Compound, Symmetry, System, Method, Effective volume of one added scandium atom [Å^3], Difference in total cell magnetic moment (with minus without one interstitial Sc atom) [Bohr magnetons]
Ni3Si2, Cmcm, Sc at an interstitial site, r2SCAN, 15.7, 0.00